DFT results

compound & system & method & remark & result \\
\hline
amorphous HfO2 with 6.7 OH per nm² & (cyclopentadienyl)tris(dimethylamido)hafnium adsorbed on a full inhibitor layer of octylphosphonic acid (bound by OctPO3H2 + OH* → PC8H17O3* + H* + H2O; 5.0 per nm²), less one molecule per cell,, 1.19 nm² cell, gas at 10 Pa & transition-state theory on r2SCAN+rVV10 & not checked against measurements; one patch of a glass that a learned potential made; the reference layer relaxed to a lower form; with estimated vibrations & log10 of the equilibrium fractional coverage by the intact molecule at 250 °C, ignoring reactions -8.7 \\
bare TiC(100) & tricarbonyl(2,3-dimethylbutadiene)ruthenium adsorbed, 1.21 nm² cell & RPBE//r2SCAN+rVV10 & not checked against measurements & adsorption energy of the intact molecule, negative when bound 0.55 eV \\